- Pd1 Si2 Ti1 (P4/mmm), +2% biaxial strain in the (001) plane, other dimensions held: GGA-PBEsol calculated band gap 0.00 eV
- Co1 Ir1 Nb1 Ru1 (F-43m): GGA-PBEsol magnetization M 0.27 μB/atom
- cubic cadmium telluride, +1.5% shear strain between [001] and [110]: HSE calculated band gap 1.47 eV; vs measured: unstrained CdTe (sphalerite, F-43m): band gap 1.5 eV (at Γ)
- Co4 Hf8 Sb3 Sn1 (Cm): r²SCAN enthalpy of formation -0.45 eV atom⁻¹
- zirconium dodecaboride (ZrB12) (Fm-3m): r²SCAN lowest q = 0 optical phonon frequency ν_opt (minus sign if imaginary) 195.7 1/cm
- Cu5 Rh1 (Amm2): AM05 N(E) within ~0.2 eV of EF 0.614 states/eV per atom
- B1 In3 Sb4 (R-3m), at 6 GPa: GGA-PBEsol a-axis lattice constant 3.697 Å, c-axis lattice parameter 45.20 Å, crystal density 7.843 g cm⁻³, average nearest-neighbor distance ⟨dNN⟩ 2.782 Å, mean first-shell distance at the Sb site 2.801 Å
- Sc8AsP5Te2 (Immm): r²SCAN mean atomic volume 20.6 Å³/atom
- B2 C1 Ni2 U1 (I4/mmm), +2.25% uniaxial strain along [110], other dimensions held: GGA-PBEsol calculated band gap 0.00 eV
- Ba1 Bi2 O6 (P-31m): HSE calculated band gap 2.82 eV; vs measured: optical gap 2.6 eV (diffuse reflectance)
- Ga1 Pd6 W1 (P4/mmm), +2% biaxial strain in the (100) plane: r²SCAN c-axis lattice parameter 7.999 Å, crystal density 12.29 g cm⁻³, average nearest-neighbor distance ⟨dNN⟩ 2.725 Å, shortest bond length from Pd to its first coordination sphere 2.714 Å, longest Pd bond length in the first coordination shell 2.861 Å, strain perpendicular to the (100) plane -2.288 %
- Mn5Ga6 (Immm): MACE-MPA-0 (machine-learned potential) mean atomic volume 14.4 Å³/atom
- ordered CsRbAgP0.5As0.5 (Pm): GGA-PBEsol orientationally averaged effective hole mass (harmonic average) 1.315 mₑ
- Al1 Cu4 (R-3m), +3.6% shear strain between [0001] and [11-20]: WC calculated band gap 0.00 eV
- Ca3CdO4 (R-3m): SevenNet-0 (machine-learned potential) lowest q = 0 optical phonon frequency ν_opt (minus sign if imaginary) 49.21 1/cm
- C1 N3 Nb2 Ta2 (Cm), -3% uniaxial strain along [100]: r²SCAN mean atomic volume 10.6 Å³/atom
- ZrSn3S7Te (P3m1): HSE N(E) within ~0.4 eV of EF 0.114 states/eV per atom
- Hf4 Mo1 Se5 Te5 (P3m1): HSE N(E) within ~0.4 eV of EF 0.203 states/eV per atom
- Sn1 U1 (R-3m), +0.8% uniaxial strain along [0001]: DFT-LDA magnetization M 0.87 μB/atom
- carbon diselenide (CSe2) (Cmce), at 1 GPa: HSEsol calculated minimum direct energy gap 2.740 eV
- OsRhPtNi (Pmmm): SevenNet-0 (machine-learned potential) mean atomic volume 13.9 Å³/atom
- Ru2 Ta1 Ti1 (Pmma), +1% biaxial strain in the (010) plane: OFR2 N(E) within ~0.2 eV of EF 0.627 states/eV per atom
- Cr1 Cu2 N1 Zn1 (P4/mmm), -4.5% biaxial strain in the (001) plane: HSE magnetization M 0.63 μB/atom
- Cl4 I2 K2 W1 (I4/mmm): GGA-PBEsol enthalpy of formation -1.16 eV atom⁻¹